Formula	Case	Functional	Remark	Reaction energy at infinite separation of the adsorbed species [eV]
reaction Ru(PF3)* → Ru* + PF3* on Ru(0001) precovered with 5.9 CO per nm²	supercell area of 1.02 nm²	optB88-vdW//rev-vdW-DF2	this method puts whole depositions too far uphill	-0.16
elementary step N2* → 2N* on Mo(110) in the presence of 12.5 NH* per nm²	supercell area of 1.12 nm²	RPBE//rev-vdW-DF2	not checked against measurements	-1.12